First-principles data

At the DFT (r2SCAN) level, the (0001) surface of CsPd2Te3 (space group R-3m) shows a surface energy of 0.10 J/m2. According to r2SCAN+U+rVV10, a (10-1)-oriented surface of triclinic VO[BO2F(OH)] (space group P-1, #2) (remark: perhaps lowered by a distortion) has a surface energy of 0.23 J/m2. At the DFT (r2SCAN) level, the (112) surface of LiBeGaAs2 (space group P-4m2) shows a surface energy of 0.68 J/m2. According to DFT (r2SCAN), a (105)-oriented surface of tetragonal CaNi2As2 (space group I4/mmm, #139) (without spin polarization) has a surface energy of 0.75 J/m2. According to DFT (r2SCAN), a (001)-oriented surface of tetragonal ordered Ti3Ge0.5Si0.5 (space group P-4, #81) has a surface energy of 2.07 J/m2. According to DFT (r2SCAN), a (01-12)-oriented surface of rhombohedral Ac3AsSe3 (space group R3c, #161) has a surface energy of 0.77 J/m2. At the r2SCAN+rVV10 level, a (101)-oriented surface of tetragonal Re2OsGeAs6 (space group I4/mmm, #139) shows a surface energy of 1.25 J/m2. At the DFT (r2SCAN) level, a (211)-oriented surface of orthorhombic LaSmAl2O6 (space group Pmn21, #31) shows a surface energy of 1.55 J/m2. According to r2SCAN+rVV10, a (110)-oriented surface of tetragonal NiInSb2 (space group I-42d, #122) (without spin polarization) has a surface energy of 0.41 J/m2. According to DFT (r2SCAN), a (001)-oriented surface of tetragonal LiAl3 (space group I4/mmm, #139) has a surface energy of 0.89 J/m2. At the r2SCAN+rVV10 level, a (111)-oriented surface of triclinic Ir7As5Te2Se9 (space group P1, #1) (remark: may be polar) shows a surface energy of 1.30 J/m2. According to r2SCAN+rVV10, a (110)-oriented surface of orthorhombic Li7BiS2 (space group Pnma, #62) has a surface energy of 0.68 J/m2. According to DFT (r2SCAN), a (210)-oriented surface of cubic LiSc3Rh8Ga4 (space group Pm-3m, #221) has a surface energy of 1.99 J/m2. At the DFT (r2SCAN) level, a (140)-oriented surface of orthorhombic K2Pt8P (space group Amm2, #38) shows a surface energy of 1.21 J/m2. According to DFT (r2SCAN), the (101) surface of CoGa2N3 (space group P-4m2) has a surface energy of 1.99 J/m2. According to r2SCAN+rVV10, the (10-17) surface of Th2CN (space group R-3m) has a surface energy of 1.42 J/m2. At the DFT (r2SCAN) level, a (20-21)-oriented surface of trigonal Hf7SnO (space group P3m1, #156) shows a surface energy of 1.74 J/m2. According to DFT (r2SCAN), the (111) surface of YPd6Sn (space group Fm-3m) has a surface energy of 1.32 J/m2. At the DFT (r2SCAN) level, a (011)-oriented surface of orthorhombic YAgS2 (space group Pnma, #62) shows a surface energy of 0.58 J/m2. According to DFT (r2SCAN), a (112)-oriented surface of orthorhombic Hg2Nb2O7 (space group Ima2, #46) has a surface energy of 0.94 J/m2. At the DFT (r2SCAN) level, a (311)-oriented surface of orthorhombic Ce2ZrO6 (space group Ccce, #68) shows a surface energy of 0.93 J/m2. According to DFT (r2SCAN), a (100)-oriented surface of cubic Na6Sn2(BO3)4(SO4) (space group Fd-3, #203) has a surface energy of 1.31 J/m2. According to DFT (r2SCAN), a (0001)-oriented surface of hexagonal W4Pt2C3 (space group P63/mmc, #194) has a surface energy of 1.87 J/m2. At the DFT (r2SCAN) level, a (111)-oriented surface of cubic Ge2Nb3Te5 (space group Pm-3m, #221) shows a surface energy of 0.52 J/m2. At the DFT (r2SCAN) level, the (113) surface of Ti4WC4N (space group Cmcm) shows a surface energy of 3.41 J/m2. According to DFT (r2SCAN), the (111) surface of Y2Mn2O7 (space group Fd-3m) (remark: may be polar) has a surface energy of 1.45 J/m2. According to DFT (r2SCAN), a (11-20)-oriented surface of α-IrSn4 has a surface energy of 0.79 J/m2. At the DFT (r2SCAN) level, a (102)-oriented surface of triclinic Al5Si18C20PN4 (space group P1, #1) (remark: may be polar) shows a surface energy of 3.37 J/m2. According to DFT (r2SCAN), a (11-1)-oriented surface of monoclinic ordered Ga0.25Al0.75N (space group Cm, #8) has a surface energy of 2.28 J/m2. At the DFT (r2SCAN) level, a (100)-oriented surface of monoclinic Th2TaVN6 (space group P21/c, #14) shows a surface energy of 1.35 J/m2. At the DFT (r2SCAN) level, a (101)-oriented surface of tetragonal TlHfO(AsO4) (space group P41, #76) (remark: may be polar) shows a surface energy of 0.85 J/m2. At the DFT (r2SCAN) level, a (010)-oriented surface of B31 RhGe shows a surface energy of 1.58 J/m2.